Formula & Symmetry & Case & Functional & Remark & Result \\
\hline
N_O in amorphous In-Ga oxide (In:Ga = 1:2) & - & on a fourfold-coordinated O site with Ga neighbors at 1.88, 1.94, 2.03 and 2.07 Å in the defect-free host & HSE06 (relaxed in HSE06) & a learned potential made the glass; not checked against measurements, and a related check on crystals missed; one site in one model & effective correlation energy U -0.49 eV \\
a-InGaZnO (In:Ga:Zn = 3:2:1) & - & O atom (bonded to 2 In and 1 Ga; to 2 In and 2 Ga without the defect; 3.37 Å from the defect) at interstitial H (charge +1; as a hydroxyl; nearest metals Ga at 2.4 Å, Zn at 2.5 Å, Ga at 3.1 Å, In at 3.2 Å and Zn at 3.7 Å) & LAK on r2SCAN geometries & such values missed their lab check; a learned potential made the glass & quadrupole coupling C_Q of ¹⁷O 3.17 MHz \\
amorphous Ga2O3 & - & H atom (neighbours Ga at 1.58 Å (which has 2 O); nearest O at 2.26 and 2.66 Å) at an O vacancy holding one H (charge 0; as H on metal; the missing O was bonded to 2 Ga; nearest metals Ga at 1.2 Å, Ga at 2.2 Å, Ga at 3.2 Å, Ga at 3.5 Å and Ga at 3.5 Å) & LAK on r2SCAN geometries & not checked against measurements; a learned potential made the glass; this form is never the stable one in HSE06 & isotropic ¹H hyperfine coupling 295 MHz; principal ¹H hyperfine value (smallest in size) 291 MHz; principal ¹H hyperfine value (middle in size) 297 MHz; principal ¹H hyperfine value (largest in size) 298 MHz \\
reaction of a surface-bound acac ligand with one O adatom yielding surface-bound CH$_{3}$C(O)CHC(CH$_{2}$)O and OH on the (111) face of Rh & - & acac: acetylacetonate & harmonic transition-state theory on r2SCAN+rVV10//rev-vdW-DF2 & the same calculation in rev-vdW-DF2 missed its lab check on barriers; the slab's lower magnetic state isn't used & log10 of the forward rate constant in s⁻¹ (200 °C, per site at unit coverages) 3.3; log10 of the forward rate constant in s⁻¹ (300 °C, per site at unit coverages) 5.1; log10 of the forward rate constant in s⁻¹ (400 °C, per site at unit coverages) 6.4; log10 of the backward rate constant in s⁻¹ (300 °C, per site at unit coverages) 3.2 \\
a-Nb$_{2}$O$_{5}$ & - & one Ne atom, most stable site in a single supercell, center 2.89 Å from the nearest unperturbed host atom, shortest guest–host distance d(Ne–O) = 2.91 Å & PBE0-D3(BJ) on r2SCAN+rVV10 geometries & not checked against measurements; a learned potential made the glass & solution energy (from the free gas, negative if bound) -0.08 eV \\
dissociation of adsorbed cyclo[C(CH$_{2}$CH$_{3}$)(SiI$_{2}$)CHCHCHCH] into adsorbed EtCp and SiI$_{2}$ on the Ru/Si-terminated (110) surface of CsCl-type RuSi & - & - & harmonic transition-state theory on rev-vdW-DF2 & this method missed its lab check on barriers & log10 of the forward rate constant in s⁻¹ (200 °C) 1.3; log10 of the forward rate constant in s⁻¹ (300 °C) 3.3; log10 of the forward rate constant in s⁻¹ (400 °C) 4.6; log10 of the backward rate constant in s⁻¹ (300 °C, per site at unit coverages) 5.0 \\
cubic aluminum & #225 & Os on Al's site at the coherent twin boundary on (111) & r2SCAN (VASP) & - & relaxation volume (far from the fault) -7.4 Å³ \\
HN(CH$_{3}$)$_{2}$* dissociation to N(CH$_{3}$)$_{2}$* + H* at the (110) surface of molybdenum & - & - & harmonic transition-state theory on optB88-vdW//rev-vdW-DF2 & the same calculation in rev-vdW-DF2 missed its lab check on barriers & log10 of the forward rate constant in s⁻¹ (200 °C) 5.3; log10 of the forward rate constant in s⁻¹ (300 °C) 6.6; log10 of the forward rate constant in s⁻¹ (400 °C) 7.6; log10 of the backward rate constant in s⁻¹ (300 °C, per site at unit coverages) -0.8; log10 of the reaction probability per collision from the gas (300 °C) 0.0 \\
H/Si(111), coverage 15.6 H nm⁻², adsorbed on the clean 2×2 adatom/rest-atom reconstruction & - & reaction H(g) → H(surface), lateral cell area of 1.53 nm² & HSE06//r2SCAN+rVV10 & r2SCAN+rVV10 missed its lab check on metals; a rebuilt layer, which a real surface needn't reach & mean reaction energy (from zero up to this coverage) -2.79 eV \\
the aqueous half-reaction [MoOF4(H2O)]⁻ + e⁻ ⇌ [MoF4(OH)2]²⁻ & - & - & ωB97M-V/C-PCM//B3LYP-D4 with no outer waters and a literature proton hydration energy & the same calculation in ωB97M-V/SMD missed its lab check & standard reduction potential vs SHE -0.76 V \\
*CHNH → *CNH + *H on the Hf/N-terminated HfN(100) facet & - & - & rev-vdW-DF2 & not checked against measurements; the program warned about an electronic state & reaction energy (each species adsorbed separately) 0.54 eV \\
amorphous In-Ga-Zn oxide (In:Ga:Zn = 2:2:1) & - & defect-free, quenched sample 6 & HSE06 ΔSCF on r2SCAN geometries & such values missed their lab check; a learned potential made the glass & change in the mean binding-energy difference O 1s less In 3d (relative to crystalline In2O3) 0.09 eV; change in the mean binding-energy difference O 1s less Ga 2p (relative to crystalline β-Ga2O3) -0.28 eV; change in the mean binding-energy difference O 1s less Zn 2p (relative to crystalline ZnO) -0.28 eV \\
LaInO$_{3}$ perovskite & - & space group Pnma, zero stress, pseudocubic axes with a ≤ b ≤ c & DFT (LDA) & not checked against measurements & mean bond angle at the anions that join octahedra 143.2 degrees; largest deviation of a cell angle from 90° 2.4 degrees \\
surface V_Al on RhAl(111) (CsCl prototype, Al termination) & - & most stable bulk-truncated termination & DFT (r2SCAN) & this method missed its lab check on pure metals' adatoms; this ideal face wouldn't be stable in equilibrium & migration barrier 1.44 eV; activation energy of diffusion, formation plus migration (stoichiometric crystal at 300 °C) 2.03 eV \\
low-density a-InGaZnO$_{4}$ model with ρ = 5.53 g·cm⁻³ & - & O atom (bonded to 1 In and 2 Ga at 1.83 to 2.15 Å), melt-quench model no. 2, without defects & LAK on r2SCAN geometries & such values missed their lab check; a learned potential made the glass & quadrupole coupling C_Q of ¹⁷O 3.95 MHz \\
tetragonal hafnium orthosilicate & #141 & nitrogen incorporated on the oxygen sublattice neighboring an oxygen vacancy, charge +2, spin 1/2, about Cs symmetry, nucleus: Hf with 6 O at 2.00 to 2.21 Å and 1 N at 2.26 Å, 2.26 Å from the atom with the most spin & hybrid DFT (HSE06) & the isotropic part lacks core polarization & principal ¹⁷⁷Hf hyperfine value (smallest in size) -17.9 MHz; principal ¹⁷⁷Hf hyperfine value (middle in size) -18.5 MHz; principal ¹⁷⁷Hf hyperfine value (largest in size) -21.0 MHz \\